Task: estimate the ωB97X-D3(BJ) result for the reactant complex (RC) of the protolysis Hf(NH2)2F2(g) + NH3(g) → Hf(NH2)3F(g) + HF(g) (singlet).
Answer: H-F internuclear distance for the bond formed in going from reactants to products 2.91 Å and MBO of the H–F bond that forms in the reaction 0.00

Task: estimate the ωB97X-D3(BJ) result for the transition state for the gas-phase protolysis reaction Ta(NH2)2F3 + NH3 → Ta(NH2)3F2 + HF (singlet path).
Answer: H-F distance (forming bond) 0.99 Å and Mayer bond order between the bond-forming H and F atoms 0.77

Task: estimate the ωB97X-V result for the transition state of the gas-phase silylation MoOF4 + SiH2Cl2 → MoO(SiHCl2)F3 + HF (singlet path).
Answer: H-F distance (forming bond) 1.24 Å and Mayer bond order between the bond-forming H and F atoms 0.35

Task: estimate the ωB97X-D3(BJ) result for the exit-channel complex of the protolysis IrF6(g) + CH3CH2OH(g) → Ir(CH3CH2O)F5(g) + HF(g) (quartet).
Answer: H-F internuclear distance for the bond formed in going from reactants to products 0.94 Å and MBO of the H–F bond that forms in the reaction 0.92

Q: What does ωB97X-D3(BJ) give for the transition state for the gas-phase protolysis reaction NbClF4 + HCl → NbCl2F3 + HF (singlet path)?
A: The H-F distance (forming bond) is 1.19 Å and the Mayer bond order between the bond-forming H and F atoms is 0.40.

Task: estimate the ωB97X-D3(BJ) result for the activated complex in the gas-phase protolytic reaction ReF6 + (CH3)2NNH2 → Re(CH3N(CH3)NH)F5 + HF (doublet path).
Answer: H-F distance (forming bond) 1.20 Å and Mayer bond order between the bond-forming H and F atoms 0.44

Q: What does ωB97X-D3(BJ) give for the transition state for the gas-phase protolysis reaction ReF6 + HI → ReF5I + HF (doublet path)?
A: The H-F distance (forming bond) is 1.37 Å and the Mayer bond order between the bond-forming H and F atoms is 0.21.

Task: estimate the ωB97X-D3(BJ) result for the transition state for the gas-phase protolysis reaction W(OH)F5 + H2O → W(OH)2F4 + HF (singlet path).
Answer: H-F distance (forming bond) 1.08 Å and Mayer bond order between the bond-forming H and F atoms 0.59

Q: What does ωB97X-D3(BJ) give for the encounter complex of ZrF4 and (CH3)3CNH2 in the gas-phase protolysis yielding Zr((CH3)3CNH)F3 and HF (singlet)?
A: The H-F internuclear distance for the bond formed in going from reactants to products is 2.54 Å and the MBO of the H–F bond that forms in the reaction is 0.00.

Task: estimate the ωB97X-D3(BJ) result for the reactant complex of the gas-phase protolysis TiF4 + CH3C(O)OH → Ti(CH3C(O)O)F3 + HF (singlet).
Answer: H-F internuclear distance for the bond formed in going from reactants to products 1.70 Å and MBO of the H–F bond that forms in the reaction 0.08

Q: What does ωB97X-D3(BJ) give for the reactant complex of the gas-phase protolysis RhF5I + HI → RhF4I2 + HF (doublet) (remark: spin-contaminated)?
A: The H-F internuclear distance for the bond formed in going from reactants to products is 2.61 Å and the MBO of the H–F bond that forms in the reaction is 0.00.

Task: estimate the ωB97X-D3(BJ) result for the exit-channel complex of the protolysis ZrHF3(g) + H2(g) → ZrH2F2(g) + HF(g) (singlet).
Answer: H-F internuclear distance for the bond formed in going from reactants to products 0.94 Å and MBO of the H–F bond that forms in the reaction 0.91

Q: What does ωB97X-D3(BJ) give for an intermediate species formed as IrF6 and PH3 undergo gas-phase protonolysis to Ir(PH2)F5 and HF (quartet, whose only reacting bonds are the old Ir-F and the new H-F)?
A: The H-F internuclear distance for the bond formed in going from reactants to products is 1.01 Å and the MBO of the H–F bond that forms in the reaction is 0.70.

Q: What does ωB97X-D3(BJ) give for the activated complex in the gas-phase protolytic reaction MoF5 + (CH3)3CNH2 → Mo((CH3)3CNH)F4 + HF (doublet path)?
A: The H-F distance (forming bond) is 1.02 Å and the Mayer bond order between the bond-forming H and F atoms is 0.72.